Simulation summary

r2SCAN gives CsScH2As2O8 (space group P-1, triclinic) an elastic stiffness constant C45 of -1.7 GPa, an elastic stiffness constant C46 of 1.7 GPa and an elastic stiffness constant C56 of 6.0 GPa.
r2SCAN+rVV10 shifted to the HSE06 gap predicts that InSb3S6 (space group P21/m, monoclinic) has a refractive index at 589 nm at 36° to the c axis of 2.96, a nb(589 nm) of 3.42 and a principal refractive index at 589 nm (50° from a) of 3.56.